| formula | symmetry | method | remark | cell volume per atom [Å³/atom] |
|---|---|---|---|---|
| Mg4Sb2BrCl | P2/m | PET-OMat-S (machine-learned potential) | doubtful: the cells may differ in a second way, such as a distortion that only some of them made, so their differences needn't come from the stated change | 32 |